{"compound": "substitutional Pd on the Hf site in amorphous Hf₄₁Si₁₁N₄₈", "system": "mean across local environments, one per site", "method": "PBEsol on r2SCAN geometries", "remark": "not checked against measurements; a learned potential made the glass; other atoms move most in some hops; some hops don't start from their lowest state; only 1 site gave a value; sites were chosen for an easy hop of the host's atom", "difference in vacancy-mediated diffusion activation energy from Hf self-diffusion, taken as barrier difference less vacancy binding energy [eV]": -0.29}